First-principles data

At the r²SCAN+U level, MnFe7P8O32 (Pm) shows a net moment of 0.02 μB/atom.
According to r²SCAN+rVV10, GaAuBa2 (R3m) has a net moment of 0.12 μB/atom.
At the r²SCAN+U level, IrCrLaO6 (P-31c) shows a net moment of 0.00 μB/atom.
At the r²SCAN+rVV10 level, CeNa5Se4 (Immm) shows a net moment of 0.00 μB/atom.
At the r2SCAN meta-GGA level, Ir2Ni6V (C2/m) shows a net moment of 0.41 μB/atom.
According to r2SCAN meta-GGA, Ir2MgSr2 (Immm) has a net moment of 0.13 μB/atom.
At the r2SCAN meta-GGA level, MnNi3Al2 (P-3m1) shows a net moment of 0.00 μB/atom.
At the r²SCAN+U level, ZnCu2F6 (Pnnm) shows a net moment of 0.00 μB/atom.
At the r²SCAN+rVV10 level, Pu2LaCs3S6 (C2/m) shows a net moment of 0.83 μB/atom.
According to r2SCAN meta-GGA, Rh14FeNb (P4/mmm) has a net moment of 0.00 μB/atom.
According to r2SCAN meta-GGA, GaMn2 (Pnma) has a net moment of 0.00 μB/atom. Experimentally, GaMn2 (D022, I4/mmm) has a saturation moment per atom of 0.47 μB.
According to r2SCAN meta-GGA, Ir2RhCr (Ama2) has a net moment of 0.00 μB/atom.
At the r2SCAN meta-GGA level, TcRbF5 (C2/c) shows a net moment of 0.00 μB/atom.
At the r2SCAN meta-GGA level, Zn12TiHf3 (P4/mmm) shows a net moment of 0.00 μB/atom.
According to r2SCAN meta-GGA, HgCa2NaF8 (Pmmm) has a net moment of 0.00 μB/atom.
At the r2SCAN meta-GGA level, OsSrF6 (P-1) shows a net moment of 0.00 μB/atom.
According to r2SCAN meta-GGA, Li2Cu2US4 (C2/m) has a net moment of 0.00 μB/atom.
According to r²SCAN+U, Tl2HgUCl6 (P1) has a net moment of 0.20 μB/atom.
At the r2SCAN meta-GGA level, Ga2Cu4YCaSr4O14 (C2) shows a net moment of 0.00 μB/atom.
At the r²SCAN+rVV10 level, UY2Rb2Se6 (C2/m) shows a net moment of 0.00 μB/atom.
According to r²SCAN+rVV10, InBa4N (Cmcm) has a net moment of 0.02 μB/atom.
At the r²SCAN+U level, rubidium hexachlorouranate(IV) (C2/m) shows a net moment of 0.22 μB/atom.
At the r2SCAN meta-GGA level, Sc3Y2 (R-3m) shows a net moment of 0.59 μB/atom.
At the r2SCAN meta-GGA level, MgCoZn11 (C2/m) shows a net moment of 0.00 μB/atom.